DFT results

formula, space group, method, remark, result
CaC4O4, "I4_1/amd, #141", r2SCAN+rVV10, -, density 2.10 g/cm³; energy above competing phases 369 meV/atom; cohesive energy 6.18 eV/atom
CuGaS2 (110) [I-42d] covered by Li2Te (110) [Fm-3m], -, r2SCAN+rVV10, -, work of separation 0.405 J/m²; shortest distance across 2.41 Å; interface dipole -0.836 eV
MgO (100) [Fm-3m] covered by HoS (100) [Fm-3m], -, r2SCAN+rVV10, -, shortest distance across 2.51 Å; interface dipole 1.07 eV
"SrMg2As2 (10-11) [P-3m1]/CsPbBr3 (010) [Pnma] interface, coincidence cell 2", -, r2SCAN+rVV10 with HSE06 band edges, -, valence offset (film less substrate) 0.903 eV; conduction offset (film less substrate) 1.09 eV
CeO2 (111) [Fm-3m] covered by Co2Si (100) [Pnma], -, r2SCAN+rVV10, -, shortest distance across 1.80 Å; interface dipole -0.369 eV
CaGa2As2 (11-20) [R-3m] covered by CoAl (110) [Pm-3m], -, r2SCAN+rVV10, -, shortest distance across 2.34 Å; interface dipole 1.40 eV
In0.3125Ga0.6875Sb/In0.5Ga0.5Sb on In0.25Al0.75Sb(001), -, HSE06+SOC, -, hole barrier from the first layer into the second -0.0265 eV; calculated first layer's gap 0.255 eV; calculated second layer's gap 0.271 eV
BaTiO3 (11-20) [R3m] covered by Al2O3 (100) [C2/m], -, r2SCAN+rVV10, -, work of separation 0.992 J/m²; shortest distance across 1.86 Å; interface dipole 1.40 eV
CdTe (100) [F-43m] covered by MgO (100) [Fm-3m], -, r2SCAN+rVV10, -, work of separation 0.424 J/m²; shortest distance across 2.40 Å; interface dipole -1.16 eV
Pd5B2 (201) [C2/c] covered by VNi3 (112) [I4/mmm], -, r2SCAN+rVV10, -, work of separation 3.88 J/m²; shortest distance across 2.00 Å; contact potential 0.196 eV
TaON (11-1) [P2_1/c] covered by Bi (01-12) [R-3m], -, r2SCAN+rVV10, this method failed a lab check: work of separation, work of separation 0.510 J/m²
"ScAlN2 (010) [Pmc2_1] [wurtzite (10-10)] covered by Ca3BiN (100) [Pm-3m], coincidence cell 3", -, r2SCAN+rVV10, -, work of separation 1.71 J/m²; shortest distance across 2.14 Å; interface dipole -0.293 eV
F-43m HfPdSn(100) on R-3m AgScO2(01-12), -, r2SCAN+rVV10, -, work of separation 1.84 J/m²; shortest distance across 1.93 Å; interface dipole 0.810 eV
SrZnF4 (001) [I4_1/a] covered by SiGe (110) [F-43m], -, r2SCAN+rVV10, -, work of separation 1.01 J/m²; shortest distance across 1.69 Å; interface dipole 0.994 eV
TiAlN2 (001) [P4/mmm] [rock salt (100)]/Mg2Sn (111) [Fm-3m] interface, -, r2SCAN+rVV10 with HSE06 band edges, this method failed a lab check: a barrier's change between two metals on one substrate, electron barrier -0.196 eV; hole barrier 0.237 eV
"W (100) [Im-3m] covered by Cr3Si (100) [Pm-3n], coincidence cell 4", -, r2SCAN+rVV10, -, work of separation 5.64 J/m²; shortest distance across 2.35 Å; contact potential -0.322 eV
ScPd3 (100) [Pm-3m] covered by TaNi2 (001) [I4/mmm], -, r2SCAN+rVV10, -, work of separation 3.82 J/m²; shortest distance across 2.36 Å; contact potential 0.452 eV
RbLuS2 (0001) [R-3m]/TiS2 (0001) [P-3m1] interface, -, r2SCAN+rVV10 with HSE06 band edges, -, valence offset (film less substrate) 0.0777 eV; conduction offset (film less substrate) 2.70 eV
monolayer WSi2N4 on Os(10-10), -, r2SCAN+rVV10, -, unrelaxed work of separation 0.528 J/m²; spacing 3.00 Å; work function of the contact 5.16 eV; change of vacuum level on adding the sheet -1.17 eV
InP (111)B [F-43m] covered by CaZn2As2 (0001) [P-3m1], -, r2SCAN+rVV10, -, work of separation 1.23 J/m²; shortest distance across 2.29 Å; interface dipole -0.259 eV
"Fm-3m Al(100) on P-42m AgIn5Se8(001), fit 2", -, r2SCAN+rVV10 with HSE06 band edges, this method failed a lab check: a barrier's change between two metals on one substrate, electron barrier -0.219 eV; hole barrier 1.40 eV
"GaF3 (01-12) [R-3c] covered by SiO2 (110) [I-42d], coincidence cell 2", -, r2SCAN+rVV10, -, work of separation 2.21 J/m²; shortest distance across 1.64 Å; interface dipole -0.457 eV
bilayer with Ca(OH)2 on top of WTeS, -, HSE06 with r2SCAN's spin-orbit shift, -, calculated lower sheet's gap 1.65 eV; calculated upper sheet's gap 5.13 eV
HfRu (100) [Pm-3m] covered by V3Sn (100) [Pm-3n], -, r2SCAN+rVV10, -, work of separation 4.62 J/m²; shortest distance across 2.46 Å; contact potential -0.148 eV
YAlO3 (001) [Pnma] covered by Rb2PtS2 (001) [Immm], -, r2SCAN+rVV10, -, work of separation 0.347 J/m²; shortest distance across 2.83 Å; interface dipole -0.657 eV
"Te2O5 (10-1) [P2_1] covered by KLaTe2 (01-12) [R-3m], coincidence cell 4", -, r2SCAN+rVV10, -, work of separation 1.60 J/m²; shortest distance across 2.18 Å; interface dipole -0.971 eV
Mg0.375Zn0.625O/ZnO on In0.375Al0.625N(0001), -, HSE06+SOC, -, electron barrier from the first layer into the second -0.563 eV; calculated first layer's gap 3.34 eV; calculated second layer's gap 2.48 eV
BaBr2 (100) [Pnma]/Lu2O3 (110) [Ia-3] interface, -, r2SCAN+rVV10 with HSE06 band edges, -, valence offset (film less substrate) -0.648 eV; conduction offset (film less substrate) -1.17 eV
Fddd Sc2Se3(001) on F-43m GaAs(110), -, r2SCAN+rVV10 with HSE06 band edges, -, valence offset (film less substrate) -0.722 eV; conduction offset (film less substrate) -0.779 eV
SiO2 (110) [I-42d] covered by NbSe2 (0001) [P6_3/mmc], -, r2SCAN+rVV10, this method failed a lab check: work of separation, work of separation 0.537 J/m²
SnWO4 (010) [Pnna]/HfO2 (100) [P4_2/nmc] interface, -, r2SCAN+rVV10 with HSE06 band edges, -, valence offset (film less substrate) 1.23 eV; conduction offset (film less substrate) -3.30 eV
C2/m NbAs2(20-1) on R32 Ga7Te10(01-12), -, r2SCAN+rVV10, -, shortest distance across 2.40 Å; interface dipole 0.107 eV